formula; space group; method; remark; result
Ni₃Sb₂O₈; Cm; r2SCAN+U; -; "largest atomic moment 1.65 μB; magnetisation 0.00 T; lead of parallel spins over the best other order -9 meV per magnetic atom"
Cr3Pt4Ga; Cmmm; r2SCAN; -; "largest atomic moment 3.22 μB; magnetisation 0.00 T; size of the spin polarisation at Fermi level 0.00 %; lead of parallel spins over the best other order -330 meV per magnetic atom"
Ti₂VMn₂C₂; I4/mmm; r2SCAN; -; "largest atomic moment 2.77 μB; magnetisation 0.00 T; size of the spin polarisation at Fermi level 0.00 %"
CoHf₂Se₆; P3̄m1; r2SCAN+rVV10; the magnetic order is undecided; "largest atomic moment 0.94 μB; magnetisation 0.03 T; size of the spin polarisation at Fermi level 83 %; lead of parallel spins over the best other order 3 meV per magnetic atom"
Li2FeF4; Cmmm; r2SCAN+U; the magnetic order is undecided; "largest atomic moment 3.60 μB; magnetisation 0.00 T; lead of parallel spins over the best other order 0.0 meV per magnetic atom"
GaTiO₃; Pbam; r2SCAN+U; -; "largest atomic moment 0.76 μB; magnetisation 0.00 T; lead of parallel spins over the best other order -100 meV per magnetic atom"
V₂MoO₇; P1̄; r2SCAN+U+rVV10; the magnetic order is undecided; "largest atomic moment 0.88 μB; magnetisation 0.19 T; size of the spin polarisation at Fermi level 100 %"
Fe₃CoAl₄; P1; r2SCAN; -; "largest atomic moment 2.64 μB; magnetisation 0.00 T; size of the spin polarisation at Fermi level 0.00 %"